Within DFT (PBEsol), A15 V3Al is found to have a density of states within about 0.4 eV of the Fermi level of 1.495 states/eV per atom.

Within r2SCAN meta-GGA, the (100) surface of Cu2ZrS3 in C2/m (9.1 Å film) is found to have an electron affinity of 4.05 eV.

Within vdW-DF, the (100) surface of ScFeGe in I4/mmm (7.8 Å film) is found to have a net moment of 0.27 μB per atom.

The (110) surface of FrTlCl3 in Fm-3m (15.6 Å film) was studied in r2SCAN meta-GGA, where its surface energy equals 0.14 J/m².

Within r2SCAN meta-GGA, a neutral Sn antisite on the Rh site in RuRhZnSn in F-43m (32-atom cell) is found to have a density of states within about 0.4 eV of the Fermi level of 0.289 states/eV per atom.

A (110)-oriented slab of Mg4Ag5Zn (about 9 Å thick, with In for the outermost Mg) was studied in DFT (PBEsol) (remark: doubtful), where its density of states within about 0.2 eV of the Fermi level equals 0.353 states/eV per atom.

Y at the Ta position in hexagonal TaB2 (6.25% Y) was studied in r2SCAN-L, where its density of states within about 0.4 eV of the Fermi level equals 0.314 states/eV per atom.

When undoped As2Te3 (C2/m) is measured, the band gap is 1.0 eV (298 K). Within r2SCAN+D3(BJ), Ag at the As position (6-fold site) in alpha-As2Te3 in C2/m (1 in 12) is found to have a calculated widest gap near the Fermi level of 0.367 eV and a calculated gap between filled and empty levels of 0.000 eV.

Within HSE06 hybrid DFT, RhNiZn2 in Fm-3m is found to have a density of states within about 0.2 eV of the Fermi level of 0.234 states/eV per atom and a mean Fermi velocity of 8.188 10⁵ m/s.

Within DFT (PBEsol), Pb substituting for In (site 4 of 6) in In2PSb in Pm (1 in 12) is found to have a calculated gap between filled and empty levels of 0.000 eV.

Within DFT (PBEsol), the (110) surface of Ge2STe in P21/m (16.4 Å film) is found to have an electron affinity of 4.33 eV.

Within SevenNet-l3i5 (machine-learned potential), the (100) surface of LaIrRhSb2 in P4/nmm (6.8 Å film) is found to have a surface energy of 0.76 J/m².

Sb at the Mg position in MgCd2Hg2S5 in I-4m2 (1 in 5) was studied in DFT (PBEsol), where its calculated widest gap near the Fermi level equals 0.632 eV and its calculated gap between filled and empty levels equals 0.000 eV.

Within MACE-MPA-0 (machine-learned potential), Ta2NbWIr in Fmm2 is found to have a volume of 16.9 Å³ per atom.

The (010) surface of BaPtAuBi2 in P21/m (9.8 Å film) was studied in r2SCAN+SOC (remark: doubtful: it includes the strain energy of another functional's geometry), where its surface energy equals 0.56 J/m².

A neutral Al vacancy (2-fold site) in CoAl3 in P42/mnm (32-atom cell) was studied in HSE06 hybrid DFT, where its density of states within about 0.4 eV of the Fermi level equals 0.243 states/eV per atom.

Cu substituting for Cr (8-fold site) in Cr3Au5 in Cmmm (8.33% Cu) was studied in r2SCAN meta-GGA (remark: not the ground state), where its lattice constant a equals 7.493 Å, its lattice constant b equals 8.449 Å, its lattice constant c equals 4.270 Å, its mean distance from the doped site to its 8 nearest neighbours equals 2.729 Å and its change in volume per atom equals -0.990 %.

Within HSE12s, Fe3Ni8 in C2/m (remark: doubtful: the run may have ended in a false, metastable or unconverged electronic or spin state) is found to have a net moment of 1.51 μB per atom.

Sb substituting for Sn in Zr6PdSn2 in P31m (1 in 6) was studied in r2SCAN meta-GGA, where its lattice constant a equals 7.969 Å, its lattice constant c equals 3.613 Å, its mean distance from the doped site to its 9 nearest neighbours equals 3.010 Å and its change in volume per atom equals -0.072 %.

A 2D sheet of Hf2SnS4Se2 in Cm (1 layer) was studied in DFT-LDA (remark: doubtful: it includes the strain energy of another functional's geometry), where its energy of formation equals -1.17 eV per atom.

Within HSE06 hybrid DFT, Ca3IrAl3Si2 in P-62m (remark: doubtful: it includes the strain energy of another functional's geometry) is found to have an energy of formation of -0.58 eV per atom.

Within HSE06 hybrid DFT, W substituting for V in VPt4 in C2/m (1 in 6) is found to have a substitution energy of 0.46 eV.

The (11-20) surface of RaCa2Sb2 in P-3m1 (10.3 Å film) was studied in PET-MAD-S 1.6 (machine-learned potential), where its surface energy equals 0.63 J/m².

Within HSE06 hybrid DFT, Cl substituting for O (2-fold site) in SrV3O7 in Pmmn (1 in 28) is found to have a substitution energy of 2.01 eV.